First-principles data

Task: estimate the PBE+D3(BJ) result for B4N3P [P-6m2] (remark: without LO-TO splitting).
Answer: maximum zone-center phonon frequency (no LO-TO splitting) 1659 cm-1

Task: estimate the PBEsol result for CoAgAl2 [P4/mmm] (-2% biaxial strain in the (001) plane) (remark: without LO-TO splitting).
Answer: maximum zone-center phonon frequency (no LO-TO splitting) 343 cm-1

Q: What does MACE-MPA-0 (machine-learned potential) give for Co2AuCu3Sn6 [P312] (remark: without LO-TO splitting)?
A: The maximum zone-center phonon frequency (no LO-TO splitting) is 219 cm-1.

Q: What does PBEsol give for FeP2 [Pnnm] (on the lattice of FeAs2) (remark: without LO-TO splitting)?
A: The maximum zone-center phonon frequency (no LO-TO splitting) is 383 cm-1.

Q: What does PBE give for PbCdSe2 [I4/mcm] (remark: without LO-TO splitting)?
A: The maximum zone-center phonon frequency (no LO-TO splitting) is 184 cm-1.

Q: What does LDA give for PbSnSe2 [R-3m] (remark: without LO-TO splitting)?
A: The maximum zone-center phonon frequency (no LO-TO splitting) is 145 cm-1.

Task: estimate the MACE-MPA-0 (machine-learned potential) result for In3Li5O4 [C2/m] (remark: doubtful: it relaxed to a cell whose proportions differ from the given one's by over 8%; without LO-TO splitting).
Answer: maximum zone-center phonon frequency (no LO-TO splitting) 651 cm-1

Q: What does PBEsol give for BaBrI [F-43m] (at 4 GPa) (remark: without LO-TO splitting)?
A: The maximum zone-center phonon frequency (no LO-TO splitting) is 121 cm-1.

Q: What does MACE-MPA-0 (machine-learned potential) give for Sc2InP3 [P-6m2] (remark: without LO-TO splitting)?
A: The maximum zone-center phonon frequency (no LO-TO splitting) is 306 cm-1.

Task: estimate the PBEsol result for CaGa2SnO6 [R-3] (at 3 GPa) (remark: without LO-TO splitting).
Answer: maximum zone-center phonon frequency (no LO-TO splitting) 608 cm-1

Q: What does PBEsol give for Y2ScInN4 [Cm] (-1% biaxial strain in the (001) plane) (remark: without LO-TO splitting)?
A: The maximum zone-center phonon frequency (no LO-TO splitting) is 592 cm-1.

Q: What does PET-MAD-S 1.6 (machine-learned potential) give for half-Heusler ZrNiSn (remark: without LO-TO splitting)?
A: The maximum zone-center phonon frequency (no LO-TO splitting) is 220 cm-1.